First-principles data

* Si3N4 on GaN(1-100), Si atom (bonded to 4 N at 1.70 to 1.79 Å; 0.9 Å into the amorphous Si3N4 from the interface) in a stack: r2SCAN ΔSCF on HSE06 geometries (remark: atoms' shifts narrowly missed their lab check; one small model of the interface; the frozen core made Si's shifts 12% too large in test molecules) core-level Si 2p binding-energy shift (relative to the mean line inside the amorphous Si3N4) -0.22 eV
* gas-phase dissociation Cu(nacnac)(CO) → Cu(CO) + nacnac, nacnac: N,N'-dimethyl-2,4-pentanediiminato: r2SCAN-D4//ωB97X-D3(BJ) (remark: not checked against measurements) bond dissociation energy at 0 K 4.58 eV
* anatase TiO2 with 5 Ti replaced by Ge in a supercell of 8 formula units, one special quasirandom structure, stress-free, space group P2, ideal anatase axes ordered a ≤ b, monodomain, fixed strain, T = 0 K: DFT (PBEsol) (remark: the same calculation in r2SCAN+rVV10 missed its lab check) lowest principal static permittivity 13.2, middle principal static permittivity 19.0, highest principal static permittivity 20.8
* gaseous AlH2(iBu), name: dihydrido(isobutyl)aluminium: ωB97M-V//ωB97X-D3(BJ) C 2p share of the orbital emptied by vertical ionization 55 %, H 1s share of the orbital emptied by vertical ionization 28 %, Al 3p share of the orbital emptied by vertical ionization 13 %, root-mean-square radius of the orbital emptied by vertical ionization 1.9 Å
* 2H-AlN, N on the Al site, overall spin moment 2 μB when the defect charge is -2, 1 μB when it is -3, metastable arrangement when it is -3: DD-r2SCAN mass-weighted displacement ΔQ between the charge states (-2/-3) 2.58 amu^½ Å, largest displacement of an atom between the charge states (-2/-3) 0.52 Å
* gas-phase dissociative ionization e⁻ + TiEtCl3 → TiCl3 + C2H5⁺ + 2 e⁻: B2GP-PLYP-D3(BJ)//ωB97X-D3(BJ) (remark: not checked against measurements) thermochemical threshold energy at 0 K 10.33 eV
* bixbyite In2O3 (Ia-3), vacancy of In, charge +2, spin 3/2, on the In site with 6 O at a mean 2.19 Å, about C2 symmetry, nucleus: In with 6 O at 2.10 to 2.27 Å, 2.27 Å from the atom with the most spin, mean of 2 alike: PBEsol on HSE06 geometries (remark: a lower, rearranged state exists; the state is in doubt; the ground state is unsure; not a gapped ground state in this method; the isotropic part lacks core polarization) isotropic ¹¹⁵In hyperfine coupling a -45.5 MHz, axial ¹¹⁵In hyperfine coupling b (A∥ = a + 2b) -0.42 MHz
* Σ67 (337)[1-10] symmetric tilt grain boundary in diamond-cubic C: HSE06 hybrid DFT (remark: not checked against measurements; a lower structure may exist) work of separation 7.25 J/m²
* rock-salt MgO, B substituting for Mg paired with an interstitial H atom, charge 0, atom: O with 1 B at 1.56 Å and 5 Mg at 2.07 to 2.32 Å, 1.6 Å from the defect: PBEsol ΔSCF on r2SCAN geometries (remark: such values missed their lab check) core-level O 1s binding-energy shift (relative to the perfect crystal) 0.98 eV
* layered hexagonal (held flat) Al0.67Sc0.33N with La on 8.33% of the cation sites, clamped to the wurtzite phase's (0001) plane at +3% biaxial strain, one quasi-random Al28Sc16La4N48 cell: r2SCAN meta-GGA (remark: not checked against measurements) lattice constant a 3.434 Å, lattice constant c 4.554 Å
* third transition state (TS3) on the pathway in which OH⁻ attacks SiH2F-GeH3 (a cluster representing SiGe) in water and cleaves its Si–Ge bond, 3 further explicit waters, etchant at 1 mol/L, associative path; at this point: H transfer: ωB97M-V/SMD//B3LYP-D4 intrinsic atomic orbital charge on the central Si 1.43 e, intrinsic atomic orbital charge on the leaving Ge -0.13 e
* a-InGaZnO4 (low density, 5.53 g/cc), O atom (bonded to 3 In and 1 Zn; 3.71 Å from the defect) at an O vacancy (charge +2; the missing O was bonded to 2 Ga and 3 Zn; nearest metals Zn at 2.1 Å, Ga at 2.2 Å, Zn at 2.4 Å, Zn at 2.4 Å and Ga at 2.8 Å): r2SCAN meta-GGA (remark: not checked against measurements; a learned potential made the glass; includes a lasting rearrangement of the glass; without the cell's charged background, about 0.2 eV higher per unit of positive charge; with the core hole its sign may differ) initial-state O 1s binding-energy shift (relative to its element's mean in the defect-free film) 0.24 eV, initial-state O 1s binding-energy shift (relative to the same atom without the defect) -0.03 eV